Relaxed structures from a DFT study of a Si dangling bond (backed by three O) near the interface of SiO2 on Si0.75Ge0.25(001) strained to Si

They can include metastable forms and reference structures, such as a clean host or a free molecule. Learned potentials proposed many of the starting structures, and made any amorphous part.

A reaction's end (Ge20H7O70Si113, net moment 1 μB), relaxed in HSE06:
210
Lattice="10.8886 0 0 0 10.8886 0 0.5327 0.1803 30.2467" pbc="T T T"
Si 1.739 0.994 0.131
H 1.458 2.441 0.086
O 2.847 8.19 0.182
O 8.361 2.704 0.277
Si 4.374 4.108 0.625
Si 1.679 7.1 0.604
Si 9.137 9.092 0.748
Si 3.988 9.285 0.68
Si 7.271 1.566 0.757
Si 7.465 7.355 0.785
Si 9.479 3.764 0.857
Si 2.825 5.423 1.863
Si 2.831 0.024 1.973
Si 5.678 2.763 2.023
Si 8.341 5.507 1.982
Si 0.097 8.197 1.954
Si 5.611 8.17 1.986
Si 8.295 10.842 2.091
Si 0.041 2.667 2.275
Si 4.215 1.41 3.307
Si 1.524 4.096 3.349
Si 4.21 6.768 3.282
Si 1.455 9.555 3.328
Si 6.995 4.138 3.383
Si 9.708 6.808 3.377
Si 6.866 9.553 3.419
Si 9.618 1.26 3.519
Si 2.869 8.184 4.644
Si 2.892 2.763 4.712
Ge 5.542 5.433 4.748
Si 8.309 8.19 4.712
Ge 5.505 0.029 4.779
Si 8.31 2.751 4.766
Ge 0.147 5.43 4.776
Ge 0.126 10.813 4.844
Ge 1.523 1.399 6.141
Ge 6.95 6.839 6.138
Ge 1.542 6.856 6.138
Si 4.152 9.506 6.131
Ge 6.926 1.414 6.172
Si 4.197 4.076 6.163
Si 9.661 4.058 6.165
Si 9.611 9.477 6.196
Si 11.013 2.729 7.544
Si 8.307 5.428 7.511
Si 2.873 5.453 7.534
Si 5.542 8.197 7.513
Si 11.004 8.163 7.537
Si 2.845 10.876 7.524
Si 8.29 10.889 7.538
Si 5.549 2.759 7.552
Si 4.181 1.383 8.863
Si 9.635 1.376 8.903
Si 1.511 4.074 8.878
Si 6.952 4.087 8.891
Si 4.205 6.838 8.899
Si 9.65 6.792 8.871
Si 1.478 9.523 8.883
Si 6.913 9.537 8.88
Si 8.291 8.165 10.202
Si 2.878 2.744 10.254
Si 8.299 2.75 10.279
Ge 5.572 5.445 10.277
Ge 11.002 5.407 10.258
Si 2.849 8.206 10.262
Ge 5.523 10.913 10.257
Ge 10.992 10.869 10.284
Si 9.59 9.477 11.625
Ge 1.529 1.379 11.666
Ge 6.887 1.421 11.69
Si 4.214 4.072 11.674
Si 9.651 4.069 11.688
Ge 1.511 6.798 11.661
Ge 6.972 6.84 11.683
Si 4.158 9.574 11.668
Si 11.031 2.726 13.028
Si 2.91 5.435 13.049
Si 10.929 8.114 12.988
Si 5.547 8.243 12.978
Si 8.22 10.823 12.968
Si 5.527 2.789 13.143
Si 8.329 5.436 13.076
Si 2.853 10.91 13.118
Si 9.601 1.295 14.225
Si 1.412 9.441 14.296
Si 1.547 4.063 14.381
Si 4.26 6.893 14.35
Si 6.868 9.533 14.406
Si 4.174 1.427 14.541
Si 6.966 4.143 14.478
Si 9.636 6.811 14.473
Si 10.886 10.761 15.562
Si 8.364 2.656 15.664
Si 2.797 8.163 15.676
Ge 11.083 5.421 15.78
Ge 5.765 5.753 15.82
Si 8.254 8.221 15.777
Si 3.009 2.981 15.919
Ge 5.568 10.922 15.882
O 1.054 0.888 16.292
Si 10.063 3.629 16.937
Si 7.29 1.174 17.121
Si 4.195 4.611 17.051
Si 1.803 6.58 17.095
Si 3.949 9.612 17.072
Si 9.4 9.763 17.056
Si 0.793 2.021 17.418
O 2.3 2.635 17.413
Ge 6.932 7.188 17.486
O 3.016 5.613 17.617
O 8.358 10.915 17.61
H 3.017 10.537 17.771
O 5.015 3.99 18.311
H 9.622 4.011 18.289
O 6.799 2.033 18.417
O 1.086 7.221 18.405
O 9.98 8.968 18.367
Si 5.334 8.58 18.596
O 11.179 1.254 18.748
Si 6.31 3.424 19.08
O 7.537 4.49 19.129
Si 10.621 7.692 19.139
O 9.58 6.439 19.185
Si 8.004 6.038 19.373
O 5.91 9.887 19.424
O 4.78 7.552 19.756
Si 10.903 1.288 20.335
O 5.822 3.138 20.576
O 11.037 8.189 20.617
O 9.317 1.232 20.706
O 0.651 2.66 20.863
Si 5.619 10.451 20.919
O 0.682 10.828 20.948
O 4.624 0.827 20.977
O 7.741 6.326 20.962
O 3.235 3.01 21.214
Si 4.689 2.378 21.433
Si 4.578 7.71 21.36
O 7.022 10.938 21.522
O 1.583 5.016 21.611
Si 10.914 9.484 21.575
O 3.055 7.298 21.697
Si 8.573 0.291 21.806
Si 1.762 3.396 21.764
O 4.922 9.246 21.752
O 9.332 9.752 21.811
O 5.548 6.746 22.21
Si 7.027 6.14 22.409
Si 2.331 6.119 22.526
O 6.953 4.586 22.874
O 5.183 2.559 22.963
O 0.751 9.204 22.977
O 8.703 0.979 23.251
O 1.486 2.871 23.261
O 3.468 5.288 23.323
O 1.35 6.751 23.631
O 7.762 6.969 23.59
Si 6.167 3.519 23.815
H 1.938 3.269 24.009
Si 0.679 8.119 24.163
O 10.052 7.779 24.523
Si 8.06 1.225 24.701
O 7.165 2.571 24.652
O 5.291 4.357 24.89
Si 3.892 5.147 24.862
Si 8.611 7.243 24.939
O 7.174 10.817 25.14
O 2.692 4.26 25.511
O 1.413 8.692 25.459
O 4.033 6.59 25.55
O 9.298 1.482 25.704
O 8.749 5.846 25.763
O 7.965 8.394 25.886
O 5.453 8.814 25.961
O 2.857 10.782 26.05
Si 6.88 9.57 26.142
O 0.737 2.712 26.39
H 3.026 0.659 26.602
Si 4.526 7.671 26.649
Si 2.138 9.476 26.661
Si 10.13 2.245 26.846
Si 2.014 3.598 26.814
O 9.341 3.619 27.217
Si 8.97 5.202 27.23
O 3.235 8.425 27.27
O 3.131 2.63 27.48
O 6.923 10.207 27.638
O 5.312 4.125 27.665
O 1.637 4.779 27.833
O 5.358 6.815 27.761
O 1.052 9.914 27.784
O 10.31 1.157 28.038
O 5.335 1.433 28.025
O 10.188 6.019 27.951
O 7.593 5.388 28.05
Si 4.545 2.821 28.251
Si 6.011 5.444 28.325
Si 6.176 0.233 28.74
Si 0.593 5.535 28.803
Si 10.965 10.746 28.767
H 3.141 0.809 29.235
O 9.868 9.738 29.409
O 1.407 6.733 29.518
H 7.691 7.304 29.603
O 5.206 10.162 29.608
O 7.256 0.975 29.675
O 4.304 3.153 29.824
O 10.943 4.469 29.878
O 5.748 5.348 29.928
O 0.873 0.375 30.078
